Compound	Space group	Case	Theory	Remark	Result
orthorhombic V₃B₄	Immm	-	r2SCAN meta-GGA	-	density of states within about 0.2 eV of the Fermi level 0.383 states/eV per atom
rhombohedral Pt₃Ag₂ (10-11) surface	R-3m	9.6 Å film	TM	-	density of states within about 0.2 eV of the Fermi level 0.980 states/eV per atom
tetragonal CaPd₂GaGe (100) surface	P4/nmm	8.3 Å film	mBEEF	-	density of states within about 0.2 eV of the Fermi level 0.522 states/eV per atom
orthorhombic TiTaMo₂ (010) surface	Cmcm	8.9 Å film	HSE06 hybrid DFT	-	density of states within about 0.2 eV of the Fermi level 0.816 states/eV per atom
tetragonal LaIr₂GaGe (100) surface	P4/nmm	8.4 Å film	HISS	-	density of states within about 0.2 eV of the Fermi level 0.364 states/eV per atom
cubic MgMnRhPt (110) surface	F-43m	8.6 Å film	DFT-LDA	-	density of states within about 0.2 eV of the Fermi level 0.789 states/eV per atom; spin polarisation near the Fermi level 37.41 %; largest spin moment on one atom 3.588 μB
monoclinic Sc₃Au₂Ga₄ (001) surface	C2/m	21.9 Å film	HSE12s	-	density of states within about 0.2 eV of the Fermi level 0.339 states/eV per atom
tetragonal MgTiTa	P4/nmm	-	DFT (PBEsol)	-	density of states within about 0.2 eV of the Fermi level 0.941 states/eV per atom
BaSr8Ca4	I4/m	(100) surface, 7.4 Å film	optB88-vdW	-	density of states within about 0.2 eV of the Fermi level 1.350 states/eV per atom
La2AsSb	P4/mmm	(110) surface, 18.9 Å film	r2SCAN meta-GGA	-	density of states within about 0.2 eV of the Fermi level 0.053 states/eV per atom
orthorhombic Sc₃GaO	Cmcm	-	DFT (PBEsol)	-	density of states within about 0.2 eV of the Fermi level 0.728 states/eV per atom; shear modulus (Hill average) 74.63 GPa; Young's modulus (Hill average) 181.9 GPa; Poisson's ratio (Hill average) 0.219; longitudinal speed of sound in a polycrystal 6.771 km/s; transverse speed of sound in a polycrystal 4.062 km/s
tetragonal CaPtCuGa₂ (100) surface	P4/nmm	8.5 Å film	DFT (PBEsol)	doubtful: the cells may differ in a second way, such as a distortion that only some of them made, so their differences needn't come from the stated change	density of states within about 0.2 eV of the Fermi level 0.478 states/eV per atom